Calculated properties

Calculations on a nitrogen–boron divacancy (VN–VB) in c-boron nitride (charge +2, spin 1, about C3v symmetry, nucleus: B with 4 N at 1.53 to 1.58 Å, 1.53 Å from the atom with the most spin, mean of 3 alike) with HSE06 (remark: in a test radical the isotropic part was over 25% off the all-electron value) yield an isotropic ¹¹B hyperfine coupling constant of -8.22 MHz and a ¹¹B anisotropic hyperfine constant b (A∥ = a + 2b) of 1.12 MHz.
Calculations on a phosphorus–boron defect pair (PSi–BSi) in β-silicon nitride in P63/m (charge -1, spin 1/2, about C1 symmetry, nucleus: B with 4 N at 1.59 to 1.61 Å, part of the defect, 3.04 Å from the atom with the most spin) with PBEsol on HSE06 geometries (remark: this charge is never the stable one) yield an isotropic ¹¹B hyperfine coupling constant of 63.3 MHz, a ¹¹B anisotropic hyperfine constant b (A∥ = a + 2b) of 5.61 MHz, a ¹¹B quadrupolar coupling constant C_Q of -0.24 MHz and a N↑ − N↓ in the atom's Voronoi cell of 0.054 electrons.
Calculations on a tin–boron defect pair (SnSi–BSi) in alpha-quartz silica (charge 0, spin 1/2, about C1 symmetry, nucleus: B with 4 O at 1.40 to 1.50 Å, part of the defect, 1.5 Å from the atom with the most spin) with DD-PBE0 on HSE06 geometries yield an isotropic ¹¹B hyperfine coupling constant of -23.0 MHz, a ¹¹B anisotropic hyperfine constant b (A∥ = a + 2b) of -2.60 MHz, a ¹¹B quadrupolar coupling constant C_Q of 1.28 MHz and a N↑ − N↓ in the atom's Voronoi cell of -0.020 electrons.
Calculations on boron on the silicon site (BSi) in disilicon dinitride oxide in Cmc21 (charge +1, spin 1, about C1 symmetry, nucleus: B with 1 O at 1.42 Å and 3 N at 1.53 to 1.65 Å, part of the defect, 1.63 Å from the atom with the most spin) with PBEsol on HSE06 geometries yield an isotropic ¹¹B hyperfine coupling constant of -10.4 MHz, a ¹¹B anisotropic hyperfine constant b (A∥ = a + 2b) of 0.44 MHz, a ¹¹B quadrupolar coupling constant C_Q of -0.69 MHz and a N↑ − N↓ in the atom's Voronoi cell of -0.014 electrons.
With r2SCAN on HSE06 geometries, we obtain for a carbon–boron defect pair (C_i–B_C) in 4H-silicon carbide in P63mc (4H polytype, charge 0, spin 1/2, on the quasi-cubic site of C, about Cs symmetry, nucleus: B with 1 C at 1.39 Å and 2 Si at 1.87 to 1.90 Å, part of the defect, 1.39 Å from the atom with the most spin) (remark: this charge is never the stable one; in a test radical the isotropic part was over 25% off the all-electron value) an isotropic ¹¹B hyperfine coupling constant of -13.3 MHz and a ¹¹B anisotropic hyperfine constant b (A∥ = a + 2b) of 7.08 MHz.
Calculations on a vacancy–boron defect pair (VSi–BSi) in zincblende SiGe (an ordered alloy, charge 0, spin 1/2, about Cs symmetry, nucleus: B with 4 Ge at 2.07 to 2.18 Å, part of the defect, 6.01 Å from the atom with the most spin) with HSE06 (remark: in a test radical the isotropic part was over 25% off the all-electron value) yield an isotropic ¹¹B hyperfine coupling constant of 0.90 MHz and a ¹¹B anisotropic hyperfine constant b (A∥ = a + 2b) of 0.50 MHz.
With HSE06, we obtain for a vacancy–boron defect pair (VAl–BAl) in aluminum nitride (charge -2, spin 1/2, about C1 symmetry, nucleus: B with 4 N at 1.59 to 1.68 Å, part of the defect, 1.59 Å from the atom with the most spin) (remark: in a test radical the isotropic part was over 25% off the all-electron value) an isotropic ¹¹B hyperfine coupling constant of -23.4 MHz and a ¹¹B anisotropic hyperfine constant b (A∥ = a + 2b) of 2.78 MHz.
With PBEsol on HSE06 geometries, we obtain for Al on Si's site next to B on Si's site in diamond cubic Si in Fd-3m (charge -1, spin 1/2, about C3v symmetry, nucleus: B with 3 Si at 2.04 Å and 1 Al at 2.28 Å, part of the defect and with the most spin) (remark: probably depends on the cell's size) an isotropic ¹¹B hyperfine coupling constant of 9.16 MHz, a ¹¹B anisotropic hyperfine constant b (A∥ = a + 2b) of 8.09 MHz, a ¹¹B quadrupolar coupling constant C_Q of 0.44 MHz and a N↑ − N↓ in the atom's Voronoi cell of 0.134 electrons.